{"compound": "monoclinic hafnium dioxide", "space_group": "P2_1/c", "system": "Ir_i center, charge +2, spin 1/2, about Ci symmetry, nucleus: Hf with 7 O at 2.04 to 2.23 Å, 7.03 Å from the atom with the most spin, mean of 2 alike", "method": "PBEsol on HSE06 geometries", "remark": "hardly checked against measurements for such a metal; the isotropic part lacks core polarization", "isotropic hyperfine coupling constant of ¹⁷⁷Hf [MHz]": 4.00, "dipolar ¹⁷⁷Hf hyperfine coupling constant T (A∥ = a_iso + 2T) [MHz]": 0.26}